Computed values

- O on C's site near the interface of nitrided SiO2 on the polar faces of 4H-SiC, 0.9 Å deep on the 4H-SiC side of interface 1, nitrided SiO₂/Si-face 4H-SiC(0001): TASK (remark: one site in one model; shallow levels aren't counted) q(EF = E_VBM), 4H-SiC 2 e, thermodynamically stable charge state with the Fermi level at the 4H-SiC CBM 0.00 e